Q: What does PBEsol on r²SCAN geometries give for calcium interstitial in amorphous AlN (mean over cells' lowest sites) (remark: not checked against measurements; a learned potential made the glass; a charge between them is left out, as it didn't stay on the guest)?
A: The (2+/0) transition level above the valence band is 1.44 eV.

Task: estimate the rev-vdW-DF2 result for the surface reaction MoOI3_ads → MoOI2_ads + I_ads on single-crystal Mo(321) (remark: this method missed its lab check; a pose with a barely broken bond is lower; the barrier may be too low, as DFT didn't follow the whole path).
Answer: forward activation barrier from the adsorbed reactant 0.03 eV